Simulation summary

compound	case	method	remark	result
surface decomposition of WO2I2* to WO2I* + I* on the Si termination of tetragonal-phase WSi2(112)	-	rev-vdW-DF2	this method missed its lab check; the surface itself rearranges; the saddle is mainly another motion than the bond's breaking	barrier height from the adsorbed reactant to the transition state 0.14 eV
reaction cyclo[C(CHCH3)CCHCHCH]* → cyclo[C(CHCH3)CCCHCH]* + H* on Si-terminated NiSi2(111)	-	RPBE//rev-vdW-DF2	-	barrier height from the adsorbed reactant to the transition state 1.41 eV
surface reaction BHCl2_ads → BCl2_ads + H_ads on single-crystal Mo(111)	-	rev-vdW-DF2	this method missed its lab check; further bonds break past the saddle	barrier height from the adsorbed reactant to the transition state 0.68 eV; ETS − E(gas-phase reactant) -1.82 eV
cyclo[CH(SiH)CHCHCHCH]* -> (Cp)* + SiH* on Si-terminated TaSi2(10-12)	-	rev-vdW-DF2	this method missed its lab check	barrier height from the adsorbed reactant to the transition state 0.69 eV
the reaction CCHC* → CHC* + C* on Rh(111)	-	r2SCAN+rVV10//rev-vdW-DF2	the same calculation in rev-vdW-DF2 missed its lab check; the slab's lower magnetic state isn't used	barrier height from the adsorbed reactant to the transition state 1.13 eV
reaction RuO(Cp)* → RuO* + (Cp)* on Ru(10-11)	-	rev-vdW-DF2	this method missed its lab check; DFT didn't follow the whole path	barrier height from the adsorbed reactant to the transition state 0.72 eV
CHCHCCHCH* dissociation into CHCHCCH* and CH* on the Co/Si-terminated CoSi2(110) surface	-	optB88-vdW//rev-vdW-DF2	the same calculation in rev-vdW-DF2 missed its lab check	barrier height from the adsorbed reactant to the transition state 1.77 eV
decomposition of adsorbed Al(CH3CH(CH3)O)Cl2 to surface-bound Al(CH3CH(CH3)O)Cl and one Cl adatom on the Al-terminated (110) surface of Al3Ti	-	r2SCAN+rVV10//rev-vdW-DF2	the same calculation in rev-vdW-DF2 missed its lab check; the top lies below the separated reactants or products	barrier height from the adsorbed reactant to the transition state 0.31 eV; ETS − E(gas-phase reactant) -2.51 eV
surface reaction CH3CH2CH2C_ads → CH3CH2CHC_ads + H_ads on single-crystal Pt(111)	-	r2SCAN+rVV10//rev-vdW-DF2	the same calculation in rev-vdW-DF2 missed its lab check	barrier height from the adsorbed reactant to the transition state 0.82 eV
elementary step CH3OH* → CH3O* + H* on the Si-terminated (011) surface of IrSi (axes b < a < c)	-	optB88-vdW//rev-vdW-DF2	the same calculation in rev-vdW-DF2 missed its lab check	barrier height from the adsorbed reactant to the transition state 0.23 eV; ETS − E(gas-phase reactant) -0.72 eV
ligand dissociation AlH(acac)* → acac* + AlH* on the (111) facet of Cu	acac: acetylacetonate	r2SCAN+rVV10//rev-vdW-DF2	the same calculation in rev-vdW-DF2 missed its lab check	barrier height from the adsorbed reactant to the transition state 2.04 eV
dissociation of Ir(cyclo[C(CHCH3)CHCHCHCH])(COD)* into Ir(COD)* and cyclo[C(CHCH3)CHCHCHCH]* on the Ir(111) surface	cod: 1,5-cyclooctadiene	rev-vdW-DF2	this method missed its lab check	barrier height from the adsorbed reactant to the transition state 0.37 eV
elementary step *TiNF → *TiN + *F over N/Ti-terminated TiN(100)	-	r2SCAN+rVV10//rev-vdW-DF2	the same calculation in rev-vdW-DF2 missed its lab check	barrier height from the adsorbed reactant to the transition state 1.86 eV
surface reaction AlH2Cl_ads → AlH2_ads + Cl_ads on RhAl(110), Al/Rh termination	-	r2SCAN+rVV10//rev-vdW-DF2	the same calculation in rev-vdW-DF2 missed its lab check	barrier height from the adsorbed reactant to the transition state 0.74 eV; ETS − E(gas-phase reactant) -2.90 eV
the reaction CH2CHCHCH2* → CH2CHCHCH* + H* on Al-terminated θ-CuAl2(001)	-	rev-vdW-DF2	this method missed its lab check	barrier height from the adsorbed reactant to the transition state 1.69 eV; ETS − E(gas-phase reactant) -0.12 eV
splitting of chemisorbed SiClF2 into adsorbed SiClF and a fluorine adatom on Si-terminated Mo5Si3(110)	-	rev-vdW-DF2	this method missed its lab check	barrier height from the adsorbed reactant to the transition state 0.59 eV
surface reaction AlHCl2_ads → AlHCl_ads + Cl_ads on single-crystal Co(0001)	-	r2SCAN+rVV10//rev-vdW-DF2	the same calculation in rev-vdW-DF2 missed its lab check; a bond is so stretched that an adsorbate may be little more than its pieces; the path may not begin at the reactant's pose; the top lies below the separated reactants or products	barrier height from the adsorbed reactant to the transition state -0.05 eV
surface decomposition of SiBr2I2* to SiBrI2* + Br* on the Si termination of tetragonal-phase MoSi2(112)	-	r2SCAN+rVV10//rev-vdW-DF2	the same calculation in rev-vdW-DF2 missed its lab check; an adsorbate has partly split; the barrier may be far too high, as the path may not begin at the reactant's lowest pose; the saddle is mainly another motion than the bond's breaking	barrier height from the adsorbed reactant to the transition state 1.42 eV
elementary step CH2CCHCCH* → CHCCHCCH* + H* on the Si-terminated (011) surface of PtSi (axes b < a < c)	-	rev-vdW-DF2	this method missed its lab check	barrier height from the adsorbed reactant to the transition state 1.71 eV; ETS − E(gas-phase reactant) -1.60 eV
the reaction SiCl2F2* → SiCl2F* + F* on Si-terminated MnP-type RhSi(011) (axes b < a < c)	-	optB88-vdW//rev-vdW-DF2	the same calculation in rev-vdW-DF2 missed its lab check; further bonds break past the saddle	barrier height from the adsorbed reactant to the transition state 0.84 eV; ETS − E(gas-phase reactant) 0.36 eV
surface reaction CH3OH_ads → CH3_ads + OH_ads on NbSi2(10-12), Si termination	-	optB88-vdW//rev-vdW-DF2	the same calculation in rev-vdW-DF2 missed its lab check; a structure isn't fully relaxed; a lower path, on which other bonds change too, may exist	barrier height from the adsorbed reactant to the transition state 0.83 eV; ETS − E(gas-phase reactant) 0.20 eV
surface reaction CH3NHCHCH2_ads → CH3NHCCH2_ads + H_ads on single-crystal Ni(111)	-	rev-vdW-DF2	this method missed its lab check	barrier height from the adsorbed reactant to the transition state 0.60 eV; ETS − E(gas-phase reactant) -0.94 eV
the reaction AlH3(N(CH3)3)* → AlH2(N(CH3)3)* + H* on Al/Ni-terminated NiAl(110) precovered with 2.4 acac per nm²	1.64 nm² cell, acac: acetylacetonate	rev-vdW-DF2	this method missed its lab check on clean surfaces' barriers	barrier height from the adsorbed reactant to the transition state 0.25 eV; ETS − E(gas-phase reactant) -1.54 eV
CH3NH(ads) → CH3(ads) + NH(ads) on C54-phase TiSi2(111) with Si termination	-	RPBE//rev-vdW-DF2	-	barrier height from the adsorbed reactant to the transition state 1.85 eV